First-principles data

HSE06 run on tialite (Al2TiO5), substitutional Ru on the Al site, 1 out of 12 finished: calculated largest Eg near the Fermi energy = 2.406 eV, calculated E_LUMO − E_HOMO = 2.406 eV, total spin magnetic moment of the cell = 1 Bohr magnetons, largest on-site spin moment = 0.682 Bohr magnetons
r²SCAN run on TiZrTaSe6, ultrathin sheet finished: lattice parameter along the a axis = 6.283 Å, thickness d from the bottommost to the topmost atom = 3.143 Å
r²SCAN run on ordered Cd0.25Zn0.75Te (11-20) surface (space group R3m, #160), 6.5-Å-thick slab finished: calculated band-gap energy = 1.96 eV
r²SCAN+SOC run on LiZrSe2 (10-10) surface (space group P-3m1, #164), 9.6-Å-thick slab finished: electron work function = 4.49 eV